Computed values

Task: estimate the r2SCAN + Landauer transport result for Ru substituting for Al at the Σ3 (112)[1-10] symmetric tilt grain boundary in CsCl-type RuAl (4.59 solute atoms per nm²) (remark: this method missed its lab check on pure metals' clean boundaries; may not be converged).
Answer: additional specific resistance due to the solute 2.17 fΩ m², areal resistance 2.82 fΩ m², R̄ 79.4 % and Landauer conductance per unit area 0.2814 ×10¹⁵ S/m²

Q: What does PBEsol + Landauer transport give for the B interstitial at the Σ9 (221)[1-10] symmetric tilt GB of NiAl (CsCl structure) (1.35 solute atoms per nm²) (remark: the same calculation in r2SCAN missed its lab check on pure metals' clean boundaries; a lower structure may exist; may not be converged)?
A: The additional specific resistance due to the solute is 0.12 fΩ m², the areal resistance is 1.18 fΩ m², the R̄ is 55.6 % and the Landauer conductance per unit area is 0.4719 ×10¹⁵ S/m².

Task: estimate the PBEsol + Landauer transport result for the Ru-decorated Σ19 (116)/[1-10] STGB in BCC Mo (substituting for Mo, 1.63 solute atoms per nm²) (remark: the same calculation in r2SCAN missed its lab check on pure metals' clean boundaries; may not be converged).
Answer: additional specific resistance due to the solute -0.018 fΩ m², areal resistance 0.802 fΩ m², R̄ 50.5 % and Landauer conductance per unit area 0.6296 ×10¹⁵ S/m²

Task: estimate the PBEsol + Landauer transport result for Mn substituting for Al at the Σ5 (210)[001] symmetric tilt grain boundary in L12 Al3Sc (2.68 solute atoms per nm²) (remark: the same calculation in r2SCAN missed its lab check on pure metals' clean boundaries; what a magnetic solute adds depends strongly on the functional; may not be converged).
Answer: additional specific resistance due to the solute 0.79 fΩ m², areal resistance 2.27 fΩ m², R̄ 56.8 % and Landauer conductance per unit area 0.2502 ×10¹⁵ S/m²

Task: estimate the PBEsol + Landauer transport result for S in fcc Rh (at the Σ5 (001) twist GB) (substituting for Rh, 2.77 solute atoms per nm²) (remark: the same calculation in r2SCAN missed its lab check on pure metals' clean boundaries; the solute changed the boundary's structure; may not be converged).
Answer: additional specific resistance due to the solute 0.146 fΩ m², areal resistance 0.567 fΩ m², R̄ 57.2 % and Landauer conductance per unit area 1.009 ×10¹⁵ S/m²

Task: estimate the r2SCAN + Landauer transport result for Ti at the (10-13)[1-210] symmetric tilt grain boundary in hcp Ru (substituting for Ru, 4.5 solute atoms per nm²) (remark: this method missed its lab check on pure metals' clean boundaries; may not be converged).
Answer: additional specific resistance due to the solute 0.185 fΩ m², areal resistance 0.504 fΩ m², R̄ 47.0 % and Landauer conductance per unit area 0.9324 ×10¹⁵ S/m²

Task: estimate the LAK + Landauer transport result for C at the Σ5 (310)[001] symmetric tilt grain boundary in fcc Cu (interstitial, 2.47 solute atoms per nm²) (remark: the same calculation in r2SCAN missed its lab check on pure metals' clean boundaries).
Answer: additional specific resistance due to the solute 0.349 fΩ m², areal resistance 0.506 fΩ m², R̄ 36.6 % and Landauer conductance per unit area 0.7235 ×10¹⁵ S/m²

Q: What does r2SCAN + Landauer transport give for S on the Ni site at the (101) twin boundary in MnP-type NiSi (0.99 solute atoms per nm²) (remark: this method missed its lab check on pure metals' clean boundaries; a lower structure may exist; may not be converged)?
A: The additional specific resistance due to the solute is -0.090 fΩ m², the areal resistance is 1.59 fΩ m², the R̄ is 49.7 % and the Landauer conductance per unit area is 0.3135 ×10¹⁵ S/m².

Q: What does r2SCAN + Landauer transport give for Mg at the Σ11 [1-10] symmetric tilt grain boundary with (113) boundary plane in fcc Ir (substituting for Ir, 1.17 solute atoms per nm²) (remark: this method missed its lab check on pure metals' clean boundaries; may not be converged)?
A: The additional specific resistance due to the solute is 0.095 fΩ m², the areal resistance is 0.379 fΩ m², the R̄ is 43.6 % and the Landauer conductance per unit area is 1.150 ×10¹⁵ S/m².